Calculations on gaseous SnBr (name: tin monobromide) with binary-encounter-Bethe (BEB) theory on G0W0 levels//ωB97X-D3(BJ) (remark: this method missed its lab check) yield a maximum total electron-impact ionization cross section of 9.69 Å².

Calculations on a free-standing (101) film of 6 cation layers cut from polar orthorhombic (Pca21) ZrO2 (polar axis c, with 1 × (OH⁻ added on the positive face and H⁺ added on the negative face) per 37 Å² cell) with HSE06 on r2SCAN+rVV10 geometries (remark: not checked against measurements; the bare film is only metastable; sensitive to the arrangement of H) yield an IP − IP_bare (each from the bulk valence band edge and averaged over both faces) of -0.33 eV.

Calculations on H_i defect in amorphous In-Zn oxide, cation ratio In:Zn = 2:1 (168-atom sample no. 3) with HSE06 + transition-state theory with r2SCAN prefactors (remark: a learned potential made the glass; the activation energy is too high, to judge by measurements) yield a log₁₀(D₀ / cm² s⁻¹) for charge state +1, 100–400 °C of -1.7.

Calculations on the reaction Ir(hfac)(CO)2* → Ir(CO)2* + hfac* on Ir(211) precovered with 5.5 CH3 per nm² (1.82 nm² cell, hfac: hexafluoroacetylacetonate) with r2SCAN+rVV10//rev-vdW-DF2 (remark: the same calculation in rev-vdW-DF2 missed its lab check on clean surfaces' barriers) yield a reaction barrier measured from the adsorbed reactant of 0.61 eV, an apparent activation energy relative to the gas-phase reactant of -2.79 eV and a transition-state destabilization relative to the clean surface, both energies referenced to the gas (positive = less stable) of 1.88 eV.

With RPBE, we obtain for HBr adsorbed on Pt(111), with a quarter layer of O in fcc hollows (2×2) (coverage 0.94 per nm², intact) (remark: not checked against measurements; at best metastable, as a reacted form is lower in r2SCAN+rVV10) an E<sub>ad</sub> (negative values indicate attraction to the surface) of -0.04 eV.

Calculations on O-site vacancy in amorphous quaternary In–Ga–Mg–O, In:Ga:Mg = 1:1:1 (Fermi level at the conduction band minimum, against ½O2) with HSE06 (relaxed in HSE06) (remark: a learned potential made the glass; not checked against measurements) yield a formation energy spread (1σ) over sites at charge +2 of 0.59 eV.

Calculations on Y_Hf–V_O complex at the 180° (100) domain wall in orthorhombic Pca2_1 HfO<sub>2</sub> (with the tetragonal pattern reversed and the polar layers in register, charge +1, defect at (0, 0, 0) and (-0.25, -0.25, -0.25) of the non-polar parent's cell, 3-fold O site, one defect per 51 Å² of wall) with LDA on r2SCAN+rVV10 geometries (remark: not checked against measurements; the defect changes its form as the wall passes; uncorrected for its images' field, which can attract the wall) yield a magnitude of ΔE between the domains on either side of the wall of 0.758 eV.

Calculations on gas-phase ligand exchange between Al(C<sub>2</sub>H<sub>5</sub>)(CH<sub>3</sub>)<sub>2</sub> and Zn(C<sub>2</sub>H<sub>5</sub>)<sub>2</sub> to form Al(C<sub>2</sub>H<sub>5</sub>)<sub>2</sub>(CH<sub>3</sub>) and Zn(C<sub>2</sub>H<sub>5</sub>)(CH<sub>3</sub>) with ωB97X-D3(BJ) yield an entropy of reaction at 298 K and 1 bar of -1.3 J/(mol K) and a zero-point energy correction to the reaction enthalpy of -0.1 kJ/mol.

With r2SCAN, we obtain for diffusion of the pair of substitutional Si and a vacancy on Ta sites along the (10-13) twin boundary in WC-type TaN (remark: not checked against measurements; not relaxed in its magnetic state) an energy change on moving the defect from bulk TaN to the boundary (negative if energetically favourable) of -3.36 eV.

Calculations on polar orthorhombic (Pca21) HfO2 with Sn on 6.25% of the cation sites ((001) film at 0% biaxial strain, one quasi-random Hf30Sn2O64 cell, uniform polarization reversal with oxygen crossing the cation planes, through Pbcm) with r2SCAN (remark: the same calculation in r2SCAN+rVV10 missed its lab check; real films switch at far lower fields) yield an ideal coercive field from the steepest point of the switching energy profile, forward of 18.0 MV/cm and an intrinsic coercive field from the maximum slope of the switching path, backward of 18.0 MV/cm.

With LDA + Kubo-Greenwood on PBEsol geometries, we obtain for randomly distributed substitutional Co on Ni sites in NiSi<sub>2</sub> (Fm-3m) (12.1 per 100 lattice sites, or 36% of the Ni sites, atoms at rest, averaged over directions) (remark: the extrapolation to zero broadening is over 20% unsure; the cells have too few levels near the Fermi level for a sure extrapolation; unreliable and perhaps mostly an artifact, as the method gives even the perfect crystal a sizable resistivity; functionals differ widely on it) a ρ<sub>res</sub> of 4.1 uOhm cm and a concentration-normalised residual resistivity of the defects of 0.34 μΩ cm per % of sites.

Calculations on the reaction AlHCl2* → AlCl2* + H* on Al/Ru-terminated RuAl(110) with optB88-vdW//rev-vdW-DF2 (remark: this method puts whole depositions too far uphill) yield a Δ<sub>r</sub>E for separately adsorbed species of 0.08 eV.

Calculations on an Al atom (in C4H10AlO; bonded to O and C, and to 2 N of the surface) of the adsorbed product of the step N-H* + AlMe2(OiPr) → N-AlMe(OiPr)* + CH4 on α-cristobalite SiO<sub>2</sub>(101) slab carrying 4.9 NH<sub>2</sub> per nm² of surface (coverage 0.61 per nm²) with HSE06 ΔSCF on r2SCAN+rVV10 geometries (remark: not checked against measurements; one of several forms of this termination; the surface is metastable, as it has a lower form; the product may have lower forms) yield an E<sub>B</sub>(Al 2p3/2) − E<sub>B</sub>(Al 2p3/2 of gaseous AlMe2(OiPr), site bonded to O and 2 C) of -1.89 eV.

With HISS, we obtain for N on Si's site with added H near the interface of SiO2 on Si0.75Ge0.25(001) strained to Si (8.1 Å into the Si0.75Ge0.25 from interface 1) (remark: one site in one model; shallow levels aren't counted; the passivant doesn't stay bonded at the defect) a sole stable charge state within the Si<sub>0.75</sub>Ge<sub>0.25</sub> band gap of 0.00 e.

Calculations on the aqueous oxidation of the Si-Si bond of SiF3-Si(GeH3)3 (a cluster model of SiGe) by HO2⁻ (3 further explicit waters, etchant at 1 mol/L, a second alternative to the lowest path found, multistep oxidation) with ωB97M-V/SMD//B3LYP-D4 (remark: this method missed its lab check; rough, as a constrained structure stands in for a saddle) yield an activation free energy at 25 °C (largest rise from the reactants or any earlier minimum) of 82.6 kJ/mol.

With r2SCAN+rVV10, we obtain for the reaction N2H4 → NHNH2* + H* (dissociative adsorption) on bare GaN film surface, (10-10) orientation (0.99 nm² cell) (remark: this method missed its lab check on barriers) an E<sub>a</sub> (relative to the adsorbed state) of 0.14 eV, a transition state energy with respect to the isolated reactants of -2.01 eV and a reverse barrier of 0.61 eV.

With r2SCAN+rVV10, we obtain for the band of the bend of OH bonded to two Al (mixed with the Al-O stretch of OH bonded to two Al; the 3rd highest in wavenumber of 4 such; 2 modes per cell) at the reacting site after the step O-H* + Hf(MeCp)2Me(OMe) → O-Hf(MeCp)2(OMe)* + CH4 on hydroxyl-terminated α-Al<sub>2</sub>O<sub>3</sub>(0001) (15.3 μ-OH/nm²) (1.4 nm² cell) (remark: not checked against measurements; the product may have lower forms; less sure, as it couples to atoms that were held) an infrared intensity per cell for polarization perpendicular to the surface of 26 km/mol.

With r2SCAN on r2SCAN+rVV10 geometries, we obtain for a Ga atom (in a molecule with no bond to the surface; bonded to 3 C) of intact adsorbed GaEt3 on H-covered Ru(0001) (θ = 1 ML, fcc sites) (coverage 0.99 per nm²) a Ga Bader charge (ground state) of 1.20 e.

Calculations on an Al atom (in CH3AlCl; bonded to C and Cl, and to 3 O of the surface) of the adsorbed product of the step O-H* + AlMe2Cl → O-AlMeCl* + CH4 on hydroxylated monoclinic HfO<sub>2</sub> (001) facet with 7.6 μ-OH groups per nm² (coverage 0.95 per nm²) with r2SCAN+rVV10 (remark: the product may have lower forms) yield an Al–C bond length of 1.96 Å, an Al–Cl bond length of 2.36 Å, a min. Al-O bond length (to surface) of 1.82 Å, a longest Al–O(surf) bond length of 1.98 Å and a height above the topmost non-hydrogen atom of the adsorbate-free surface of 0.7 Å.

Calculations on an As vacancy near the interface of pseudomorphic In0.5Al0.5As on In0.5Ga0.5As(001) (9.5 Å into the In0.5Ga0.5As from interface 2, at a site bonded to 2 Ga + 2 In) with HSE06 (remark: one site in one model; this method missed its lab check) yield a Fermi-contact term A<sub>iso</sub> for Ga-69, atom of highest spin density, q = 0 of 1970.4 MHz.

With r2SCAN+rVV10, we obtain for the etch step O3(g) → O (on 1 Se) + O2 (near the surface, with no covalent bond to it) (O3 breaking its O-O bond) on single-layer WSe<sub>2</sub> (1.51 nm² cell) (remark: not checked against measurements; a spin crossing wasn't calculated; its electronic state is in doubt) a reverse barrier of 1.84 eV.

With HSE06 on r2SCAN geometries, we obtain for an In atom (bonded to 4 O; 3.43 Å from the defect) at an O vacancy with one H 3.7 Å away (charge -1; as H on metal; the missing O was bonded to 2 In and 2 Zn; the metals nearest to the vacant site are Zn at 1.8 Å, In at 2.0 Å, Zn at 2.3 Å, In at 2.7 Å and In at 3.4 Å) in a-In–Ga–Zn–O with cation ratio In:Ga:Zn = 5:1:6 (remark: such values missed their lab check, which had only other elements; a learned potential made the glass; it may ionize in a larger cell; metals trap two of the electrons, and in HSE06 such forms are almost never as stable as charge +1; the sign means little, as η is near 1) a ¹¹⁵In C_Q of -242 MHz.

With ωB97X-D3(BJ), we obtain for the gas-phase reaction MoO<sub>2</sub>BrI + HI → MoO<sub>2</sub>I<sub>2</sub> + HBr a first reactant's reacting Mo–Br bond length of 2.38 Å, a MBO of the reacting Mo–Br bond in reactant 1 of 1.03, a Hirshfeld stockholder charge of the first reactant's molybdenum atom of 0.79 e, a length of the reacting H–I bond in the second reactant of 1.61 Å and a Mayer's bond order for the reacting hydrogen-iodine bond in the second-listed reactant of 0.99.

With BEEF-vdW on rev-vdW-DF2 geometries, we obtain for an ordered monolayer of the thiol C6H5F9S (R-SH → RS* + ½ H2, R = 1H,1H,2H,2H-perfluorohexyl) on bare Au(111) (3.43 molecules per nm², 1 per cell) (remark: not checked against measurements; without the herringbone reconstruction) a bare-substrate work function of 5.37 eV.

With r2SCAN, we obtain for bromine hopping between interstitial positions in TiSi (Pnma) (at rest Br takes a site of Si and pushes that atom out, at the highest saddle for diffusion in three dimensions, Br next to 6 Ti and 4 Si, host Si displaced off the lattice sites) a QTAIM atomic charge q(Br) of -0.89 e and a V<sub>Bader</sub>(Br) of 19.2 Å3.

With r2SCAN, we obtain for interstitial H in amorphous In-Ga-Sn-Zn oxide (In:Ga:Sn:Zn = 2:1:1:2) (145-atom sample no. 6) (remark: a learned potential made the glass; not checked against measurements; the RPA puts such levels lower in energy) a (+1/-1) transition level below the conduction band minimum (most stable site for each charge state, hydride only for charge -1) of -1.33 eV.

Calculations on a B atom (bonded to 3 Cl, and to O of the surface) of intact adsorbed BCl3 on OH/H-terminated Si<sub>0.5</sub>Ge<sub>0.5</sub>(100) (OH on Si and H on Ge of each dimer, alternating sides along the row) (coverage 0.82 per nm²) with HSE06 ΔSCF on r2SCAN+rVV10 geometries (remark: not checked against measurements; one random arrangement of the alloy) yield a B 1s CLS relative to B coordinated to 3 Cl in an isolated BCl<sub>3</sub> molecule of -2.19 eV.

Calculations on a Ta atom (in C6H19N3OTa; bonded to 3 N and O, and to 2 O of the surface) of the adsorbed product of the step O-Ta(NMe2)4* + H2O → O-Ta(NMe2)3(OH)* + HNMe2 (earlier: Ta(NMe2)5 binds at O-H and loses NMe2 as HNMe2) on hydroxyl-terminated hexagonal La<sub>2</sub>O<sub>3</sub>(0001) with a surface OH density of 10.0 nm⁻² (coverage 0.83 per nm²) with r2SCAN ΔSCF on r2SCAN+rVV10 geometries (remark: not checked against measurements; one of several forms of this termination; the surface is metastable, as it has a lower form; the product may have lower forms; less sure for a transition metal in a compound) yield an initial-state part of the Ta 4f7/2 shift (relative to Ta bonded to 5 N in gaseous Ta(NMe2)5) of -0.18 eV.

With B3LYP-D4/C-PCM, we obtain for the third transition state in the aqueous cleavage of the Si-N bond of Si(NH2)(OH)2-NH2 (a cluster model of silicon nitride) by water (helped by H3PO4) (3 further explicit waters, etchant at 1 mol/L, associative path; at this point: Si-N breaks) a Si–N_LG distance (LG: leaving group) of 2.816 Å and an imag. freq. (abs. value) of 141 cm^-1.

With r2SCAN with HSE06 band edges, we obtain for carbon at the yttrium position (CY) in trigonal YOF (remark: an unsure finite-size correction; the host's gap may be too narrow; this method missed its lab check) a (3-/4-) transition level above the valence band of 5.50 eV and a (3-/4-) transition level below the conduction band of 1.14 eV.

Calculations on hydrogen at an interstitial site (H<sub>i</sub>) in Ge (at the measured lattice, charge 0, spin 1/2, about D3d symmetry, nucleus: Ge with 4 Ge at 2.44 to 2.45 Å, 7.66 Å from the atom with the most spin, mean of 6 alike) with DD-PBE0 on HSE06 geometries (remark: this charge is never the stable one; probably depends on the cell's size) yield a ∫(ρ↑ − ρ↓) dV over the atom's Voronoi cell of 0.007 electrons.

With RPBE, we obtain for a single Ta atom adsorbed on the Co(0001) surface at a biaxial tensile strain of 3% (remark: the same calculation in r2SCAN+rVV10 missed its lab check on metal adatoms) a ΔE<sub>ads</sub> from the free atom (negative = exothermic) of -6.068 eV.